First-principles data

Within rev-vdW-DF2, tetragonal Ni2B (I4/mcm, no. 140) ((001)-plane biaxial strain: -1%) is found to have an average DOS within approximately ±0.2 eV of the Fermi level of 0.580 states/eV per atom.
Within WC, tetragonal PtV (P4/mmm, no. 123) is found to have an average DOS within approximately ±0.2 eV of the Fermi level of 0.673 states/eV per atom and an average Fermi velocity of 4.706 10⁵ m/s.
Within r2SCAN+SOC, orthorhombic GaV (Cmcm, no. 63) ((001)-plane biaxial strain: -1.5%) is found to have an average DOS within approximately ±0.2 eV of the Fermi level of 0.442 states/eV per atom, an average Fermi velocity of 3.052 10⁵ m/s, an energy difference ΔE with respect to the unstrained lattice of 4.604 meV/atom and a mean in-plane normal stress in the tension-positive convention of -3.726 GPa.
orthorhombic RhTa (Cmcm, no. 63) was studied in LDA, where its average DOS within approximately ±0.2 eV of the Fermi level equals 0.710 states/eV per atom and its average Fermi velocity equals 4.001 10⁵ m/s.
Within r2SCAN+SOC, orthorhombic W2VZrN2 (Amm2, no. 38) is found to have an average DOS within approximately ±0.2 eV of the Fermi level of 0.556 states/eV per atom.
HfRuSn (F-43m) was studied in LDA, where its average DOS within approximately ±0.2 eV of the Fermi level equals 1.467 states/eV per atom, its average Fermi velocity equals 2.842 10⁵ m/s, its Voigt–Reuss–Hill shear modulus equals 29.92 GPa, its Hill-averaged Young's modulus equals 84.53 GPa, its C11 equals 223.4 GPa and its C12 equals 129.5 GPa.
tetragonal AlZnTa (P4/nmm, no. 129) (with the lattice vectors of TaAuAl) was studied in r2SCAN, where its average DOS within approximately ±0.2 eV of the Fermi level equals 0.453 states/eV per atom, its unscreened plasma energy averaged over polarisation directions equals 5.088 eV, its Drude ħω_p (ab-plane component) equals 5.697 eV, its ħω_p,c equals 3.570 eV, its product of resistivity and electron mean free path, averaged over directions equals 12.36 10⁻¹⁶ Ω m² and its in-plane ρλ product equals 9.872 10⁻¹⁶ Ω m².
CuRh3Al4 (Pmmm) was studied in TPSS, where its average DOS within approximately ±0.2 eV of the Fermi level equals 0.390 states/eV per atom.
Within r2SCAN+SOC, hexagonal ordered Sn0.25Si0.75 (P-6m2, no. 187) (with the lattice vectors of GeSi3) is found to have an average DOS within approximately ±0.2 eV of the Fermi level of 0.110 states/eV per atom.
orthorhombic NiRuNbW (Pmmm, no. 47) was studied in optPBE-vdW, where its average DOS within approximately ±0.2 eV of the Fermi level equals 0.779 states/eV per atom and its average Fermi velocity equals 4.747 10⁵ m/s.
tetragonal InCuNiPd (I-4m2, no. 119) was studied in LDA, where its average DOS within approximately ±0.2 eV of the Fermi level equals 0.310 states/eV per atom and its average Fermi velocity equals 8.138 10⁵ m/s.
Within r2SCAN+SOC, orthorhombic AuLa2Si (Pmmm, no. 47) is found to have an average DOS within approximately ±0.2 eV of the Fermi level of 0.620 states/eV per atom and an average Fermi velocity of 3.849 10⁵ m/s.
monoclinic WTaCN (Pm, no. 6) was studied in LDA, where its average DOS within approximately ±0.2 eV of the Fermi level equals 0.082 states/eV per atom.
Within PBEsol, tetragonal Zn4Cu2Rh (I4/mmm, no. 139) is found to have an average DOS within approximately ±0.2 eV of the Fermi level of 0.317 states/eV per atom, a Voigt–Reuss–Hill shear modulus of 60.52 GPa, a Hill-averaged Young's modulus of 157.8 GPa, a C11 of 223.3 GPa, a C12 of 61.25 GPa and a C13 of 115.8 GPa.
rhombohedral TiW2Si2C5 (R3m, no. 160) (+1% uniaxial deformation along [0001]) was studied in HSE12s+SOC, where its average DOS within approximately ±0.2 eV of the Fermi level equals 0.277 states/eV per atom.
Within r2SCAN, Mg3AuAl3Si2 (P-62m) is found to have an average DOS within approximately ±0.2 eV of the Fermi level of 0.231 states/eV per atom.
trigonal VNbZr2N4 (P3m1, no. 156) was studied in HSE06 (remark: doubtful: the average over energy may be far from the value at the Fermi level itself, and can even change the other way), where its average DOS within approximately ±0.2 eV of the Fermi level equals 0.232 states/eV per atom.
hexagonal ZrP2 (P6/mmm, no. 191) (with the lattice vectors of ZrGa2) was studied in r2SCAN, where its average DOS within approximately ±0.2 eV of the Fermi level equals 0.500 states/eV per atom and its average Fermi velocity equals 7.939 10⁵ m/s.
Ta3Pd2Zn (P4mm) was studied in PBEsol, where its average DOS within approximately ±0.2 eV of the Fermi level equals 0.749 states/eV per atom, its unscreened plasma energy averaged over polarisation directions equals 4.505 eV, its Drude ħω_p (ab-plane component) equals 5.117 eV, its ħω_p,c equals 2.917 eV, its product of resistivity and electron mean free path, averaged over directions equals 10.07 10⁻¹⁶ Ω m² and its in-plane ρλ product equals 7.751 10⁻¹⁶ Ω m².
fluorite-type Al2Pt (Fm-3m, no. 225) (under uniaxial strain of -3.6% in the [001] direction, other dimensions fixed) was studied in PBEsol, where its average DOS within approximately ±0.2 eV of the Fermi level equals 0.385 states/eV per atom, its average Fermi velocity equals 9.947 10⁵ m/s, its energy difference ΔE with respect to the unstrained lattice equals 13.56 meV/atom and its uniaxial stress (tension positive) equals -7.349 GPa.
Au4Al3 (I4/mmm) (+1.8% shear strain between [110] and [001]) was studied in HISS, where its average DOS within approximately ±0.2 eV of the Fermi level equals 0.092 states/eV per atom, its energy difference ΔE with respect to the unstrained lattice equals 0.973 meV/atom and its shear stress τ equals 1.065 GPa.
Cs2NaCdF6 (Fm-3m) (+2.4% biaxial strain in the (001) plane) was studied in PBEsol, where its average DOS within approximately ±0.2 eV of the Fermi level equals 0.866 states/eV per atom, its energy difference ΔE with respect to the unstrained lattice equals 3.923 meV/atom and its mean in-plane normal stress in the tension-positive convention equals 1.416 GPa.
monoclinic ordered PtGe0.5Si0.5 (Cm, no. 8) was studied in WC, where its average DOS within approximately ±0.2 eV of the Fermi level equals 0.319 states/eV per atom.
tetragonal ordered Ti1.5Hf0.5Cu (P4/mmm, no. 123) (with the lattice vectors of Sc3HfCu2) was studied in PBEsol, where its average DOS within approximately ±0.2 eV of the Fermi level equals 1.291 states/eV per atom, its electron spin polarization in an energy window around E_F equals 0.23 %, its maximum local spin moment equals 0.779 μB, its unscreened plasma energy averaged over polarisation directions equals 2.847 eV, its Drude ħω_p (ab-plane component) equals 3.119 eV and its ħω_p,c equals 2.205 eV.
orthorhombic NiPtGeSi (Pmn21, no. 31) was studied in OFR2, where its average DOS within approximately ±0.2 eV of the Fermi level equals 0.289 states/eV per atom.
Within PBEsol, TiTaNbIr (F-43m) is found to have an average DOS within approximately ±0.2 eV of the Fermi level of 0.737 states/eV per atom, an average Fermi velocity of 3.722 10⁵ m/s, a Voigt–Reuss–Hill shear modulus of 96.22 GPa, a Hill-averaged Young's modulus of 253.1 GPa, a C11 of 378.8 GPa and a C12 of 152.5 GPa.
Within r2SCAN+D3(BJ), black P (Cmce) (-2.25% uniaxial strain along [100], other dimensions held) is found to have an average DOS within approximately ±0.2 eV of the Fermi level of 0.020 states/eV per atom, an energy difference ΔE with respect to the unstrained lattice of 6.805 meV/atom and a uniaxial stress (tension positive) of -5.116 GPa.
Ni2AuSn2 (P3m1) (at 3 GPa) was studied in mBEEF, where its average DOS within approximately ±0.2 eV of the Fermi level equals 0.374 states/eV per atom.
cubic GaCuLaCa (F-43m, no. 216) was studied in vdW-DF-C09, where its average DOS within approximately ±0.2 eV of the Fermi level equals 0.655 states/eV per atom, its average Fermi velocity equals 4.594 10⁵ m/s, its Voigt–Reuss–Hill shear modulus equals 28.94 GPa, its Hill-averaged Young's modulus equals 74.31 GPa, its C11 equals 82.58 GPa and its C12 equals 44.65 GPa.
tetragonal InSc2ZnN (P4/mmm, no. 123) (with the lattice vectors of MgSc2InN) was studied in HSE06, where its average DOS within approximately ±0.2 eV of the Fermi level equals 0.161 states/eV per atom.
Within LDA (VWN), tetragonal InMgCa (P4/nmm, no. 129) (pressurized to 1 GPa) is found to have an average DOS within approximately ±0.2 eV of the Fermi level of 0.460 states/eV per atom.
Within r2SCAN, tetragonal AuV (P4/nmm, no. 129) (pressurized to 16 GPa) is found to have an average DOS within approximately ±0.2 eV of the Fermi level of 0.572 states/eV per atom, an average Fermi velocity of 3.761 10⁵ m/s, an electron spin polarization in an energy window around E_F of 24.70 % and a maximum local spin moment of 0.774 μB.